{"formula": "Zn4SSeTe2", "sg": "I-4", "case": "neutral S-on-Se antisite, 32-atom cell", "xc": "r2SCAN meta-GGA", "average outward relaxation of the first-neighbor shell around the defect [angstrom]": -0.088, "displacement d_max of the most displaced host atom [angstrom]": 0.088}
{"formula": "In5AlSb6", "sg": "#156", "case": "point defect V_Sb[0] (site 2 of 6), 36-atom cell", "xc": "r2SCAN meta-GGA", "average outward relaxation of the first-neighbor shell around the defect [angstrom]": -0.507, "displacement d_max of the most displaced host atom [angstrom]": 0.822}
{"formula": "Cd2HgZn5S8", "sg": "#1", "case": "point defect V_Zn[0] (site 4 of 5), 32-atom cell", "xc": "r2SCAN meta-GGA", "average outward relaxation of the first-neighbor shell around the defect [angstrom]": 0.027, "displacement d_max of the most displaced host atom [angstrom]": 0.135}
{"formula": "Ti2IrRh9", "sg": "P4/mmm", "case": "neutral Rh vacancy (site 2 of 4), 48-atom cell", "xc": "r2SCAN meta-GGA", "average outward relaxation of the first-neighbor shell around the defect [angstrom]": -0.041, "displacement d_max of the most displaced host atom [angstrom]": 0.082}
{"formula": "Ag3CuI4", "sg": "#121", "case": "point defect V_Cu[0], 32-atom cell", "xc": "r2SCAN meta-GGA", "average outward relaxation of the first-neighbor shell around the defect [angstrom]": -0.022, "displacement d_max of the most displaced host atom [angstrom]": 0.161}
{"formula": "Hf2Zr2SnSe10", "sg": "#164", "case": "point defect V_Se[0] (site 3 of 5), 45-atom cell", "xc": "r2SCAN+D3(BJ)", "average outward relaxation of the first-neighbor shell around the defect [angstrom]": 0.331, "displacement d_max of the most displaced host atom [angstrom]": 0.353}
{"formula": "WRu5Al4", "sg": "#123", "case": "point defect V_Ru[0] (site 2 of 3), 40-atom cell", "xc": "r2SCAN meta-GGA", "average outward relaxation of the first-neighbor shell around the defect [angstrom]": -0.059, "displacement d_max of the most displaced host atom [angstrom]": 0.114}
{"formula": "Cd2Zn5Te7", "sg": "R3m", "case": "neutral Te vacancy (site 2 of 7), 42-atom cell", "xc": "r2SCAN meta-GGA", "average outward relaxation of the first-neighbor shell around the defect [angstrom]": -0.033, "displacement d_max of the most displaced host atom [angstrom]": 1.066}
{"formula": "Sc2Ir5B4", "sg": "#69", "case": "point defect V_Ir[0] (site 2 of 3), 33-atom cell", "xc": "r2SCAN meta-GGA", "average outward relaxation of the first-neighbor shell around the defect [angstrom]": -0.175, "displacement d_max of the most displaced host atom [angstrom]": 0.192}
{"formula": "TaMoSe2Te2", "sg": "#156", "case": "point defect V_Mo[0] (next to 3 Se and 3 Te), 36-atom cell", "xc": "rVV10", "average outward relaxation of the first-neighbor shell around the defect [angstrom]": 0.003, "displacement d_max of the most displaced host atom [angstrom]": 0.214}
{"formula": "Cd4SeTe3", "sg": "#7", "case": "point defect Cd_Te[0] (site 3 of 3), 32-atom cell", "xc": "DFT (PBEsol)", "average outward relaxation of the first-neighbor shell around the defect [angstrom]": -0.049, "displacement d_max of the most displaced host atom [angstrom]": 0.807}
{"formula": "RhPtSi", "sg": "#216", "case": "point defect V_Si[0], 48-atom cell", "xc": "r2SCAN meta-GGA", "average outward relaxation of the first-neighbor shell around the defect [angstrom]": -0.040, "displacement d_max of the most displaced host atom [angstrom]": 0.069}
{"formula": "RbKPdBr4", "sg": "#47", "case": "point defect V_K[0], 28-atom cell", "xc": "r2SCAN meta-GGA", "average outward relaxation of the first-neighbor shell around the defect [angstrom]": 0.057, "displacement d_max of the most displaced host atom [angstrom]": 0.115}
{"formula": "CuGa5Te8", "sg": "#111", "case": "point defect V_Ga[0] (site 2 of 2), 28-atom cell", "xc": "r2SCAN meta-GGA", "average outward relaxation of the first-neighbor shell around the defect [angstrom]": -0.205, "displacement d_max of the most displaced host atom [angstrom]": 0.243}
{"formula": "hexagonal chromium disilicide", "case": "point defect V_Cr[0], 27-atom cell", "xc": "r2SCAN meta-GGA", "average outward relaxation of the first-neighbor shell around the defect [angstrom]": -0.030, "displacement d_max of the most displaced host atom [angstrom]": 0.074}
{"formula": "In6P2AsSb3", "sg": "#25", "case": "point defect V_In[0] (site 2 of 6), 24-atom cell", "xc": "r2SCAN meta-GGA", "average outward relaxation of the first-neighbor shell around the defect [angstrom]": -0.465, "displacement d_max of the most displaced host atom [angstrom]": 1.208}
{"formula": "GeSi2", "sg": "I41/amd", "case": "neutral Si-on-Ge antisite, 30-atom cell", "xc": "r2SCAN meta-GGA", "average outward relaxation of the first-neighbor shell around the defect [angstrom]": -0.034, "displacement d_max of the most displaced host atom [angstrom]": 0.034}
{"formula": "Sc4Cu2ZnAl", "sg": "#166", "case": "point defect Zn_Cu[0], 32-atom cell", "xc": "r2SCAN meta-GGA", "average outward relaxation of the first-neighbor shell around the defect [angstrom]": 0.008, "displacement d_max of the most displaced host atom [angstrom]": 0.150}
{"formula": "Hf2Ta2C3N", "sg": "Pmmm", "case": "neutral Hf vacancy (next to 4 C and 2 N), 32-atom cell", "xc": "r2SCAN meta-GGA", "average outward relaxation of the first-neighbor shell around the defect [angstrom]": 0.051, "displacement d_max of the most displaced host atom [angstrom]": 0.102}
{"formula": "Ca2Al3Si4", "sg": "#4", "case": "point defect Al_Ca[0] (18-fold site), 36-atom cell", "xc": "r2SCAN meta-GGA", "average outward relaxation of the first-neighbor shell around the defect [angstrom]": -0.050, "displacement d_max of the most displaced host atom [angstrom]": 0.481}
{"formula": "VSbO5", "sg": "C2/c", "case": "neutral Sb-on-V antisite, 28-atom cell", "xc": "r2SCAN meta-GGA", "average outward relaxation of the first-neighbor shell around the defect [angstrom]": 0.151, "displacement d_max of the most displaced host atom [angstrom]": 0.237}
{"formula": "Cu6MnWSe8", "sg": "#115", "case": "point defect Se_Cu[0] (site 2 of 3), 32-atom cell", "xc": "r2SCAN meta-GGA", "average outward relaxation of the first-neighbor shell around the defect [angstrom]": 0.327, "displacement d_max of the most displaced host atom [angstrom]": 0.453}
{"formula": "Ga5AlAs2Sb4", "sg": "#8", "case": "point defect V_As[0] (next to 4 Ga), 36-atom cell", "xc": "r2SCAN meta-GGA", "remark": "doubtful: a label or description may not fit the structure that was computed", "average outward relaxation of the first-neighbor shell around the defect [angstrom]": -0.681}
{"formula": "Sc5GaTe4", "sg": "I4/m", "case": "neutral Sc vacancy (next to 1 Ga and 5 Te), 30-atom cell", "xc": "r2SCAN meta-GGA", "average outward relaxation of the first-neighbor shell around the defect [angstrom]": -0.013, "displacement d_max of the most displaced host atom [angstrom]": 0.065}